Simulation summary

compound  space group  method  remark  mixing energy relative to Ba$_4$SbSe$_2$Br and Pb$_4$SbSe$_2$Br in the I4/mmm structure [meV atom⁻¹]
PbBa$_3$SbSe$_2$Br  Immm  r2SCAN+rVV10  doubtful: it includes the strain energy of another functional's geometry  8.976
BaPb3SbSe2Br  Immm  r²SCAN  doubtful: the cell and its end members may not have kept one structure  12.43
Pb$_2$Ba$_2$SbSe$_2$Br  I4/mmm  r2SCAN+rVV10  doubtful: it includes the strain energy of another functional's geometry  20.13